Computed values

A surface O atom (bonded to 3 Al; accepting an H bond from O; 2.9 Å below the adsorbate-free surface's top heavy atom) beside intact adsorbed SiMeCl3 on a-Al2O3 with OH coverage of 7.2 nm⁻² (adsorbate coverage of 0.90 per nm²) was studied in r²SCAN+rVV10 (remark: one small patch, and a learned potential made the glass; the surface is metastable, as it has a lower form; at best metastable, as a reacted form is lower; a bond of the surface opens), where its smallest bonded O–Al distance equals 1.79 Å, its longest O–Al bond equals 1.91 Å and its acceptor···H separation in the H bond accepted from O–H equals 1.70 Å.